compound; case; theory; remark; infrared band strength per cell for out-of-plane polarisation [km/mol]
otherwise hydrogen-terminated Si(110) surface; band of the Si-H stretch of SiH2 bonded to Ge and Si (2 modes per cell) at the reacting site after the step Si2H6(g) → Si2H5* + H* (at two bonded surface atoms (bare Si and bare Ge)), 1.3 nm² cell; rev-vdW-DF2; "not checked against measurements; the product may have lower forms"; 10